Simulation summary

At the LC-ωPBE-D3(BJ)/SMD//B3LYP-D4 level, the aqueous cleavage of the In-P bond of InCl2(H2O)-PH2 (a cluster model of InP) by acid hydrolysis with H3O⁺ (3 further explicit waters, etchant at 1 mol/L, hydrolysis) (remark: this method missed its lab check; the metal has fewer neighbors than in many solids, so may react far more easily than its film; the metal may hold too few waters; ωB97M-V's barriers on metals are below measured ones) shows a maximum Gibbs energy rise from the reactants or any minimum to a later transition state at 25 °C of 53.9 kJ mol⁻¹ and a per-bond log10 TST rate (rate in s⁻¹) for 1 M etchant at T = 25 °C of 3.4.
At the PBE0-D3(BJ)/SMD//B3LYP-D4 level, the aqueous cleavage of the Si-O bond of SiF3-OSi(OH)3 (a cluster model of SiO2) by HO2⁻ (keeping its O-O bond) (3 further explicit waters, etchant at 1 mol/L, associative path) (remark: this method missed its lab check) shows a maximum Gibbs energy rise from the reactants or any minimum to a later transition state at 25 °C of 48.0 kJ mol⁻¹ and a per-bond log10 TST rate (rate in s⁻¹) for 1 M etchant at T = 25 °C of 4.4.